Within r²SCAN, Ba2Sr2Au3 [I213] is found to have a shear modulus of 9.2 GPa, a Young's modulus of 24.9 GPa, a Poisson ratio of 0.35, a density of 7.21 g/cm³, a hydrostatic bulk modulus of 28.4 GPa and a universal anisotropy index of 1.6.